First-principles data

Task: estimate the MGGAC result for SrPdNiGa$_{5}$ in Imm2.
Answer: near-Fermi-level density of states (DOS, window half-width ≈ 0.2 eV) 0.272 states/eV per atom

Task: estimate the DFT-PBEsol result for WRh2Al in P4/mmm (+2% biaxial strain in the (100) plane).
Answer: near-Fermi-level density of states (DOS, window half-width ≈ 0.2 eV) 0.358 states/eV per atom, average Fermi velocity 5.515 10⁵ m/s, ΔE vs. the undeformed cell 16.94 meV per atom and mean in-plane stress (negative in compression) 9.709 GPa

Q: What does v2-sregTM give for YIrGe$_{2}$ in Cmcm?
A: The near-Fermi-level density of states (DOS, window half-width ≈ 0.2 eV) is 0.426 states/eV per atom.

Task: estimate the LAK result for Mn$_{5}$Ir in Amm2 (at the lattice parameters of Mn$_{5}$Ni).
Answer: near-Fermi-level density of states (DOS, window half-width ≈ 0.2 eV) 0.994 states/eV per atom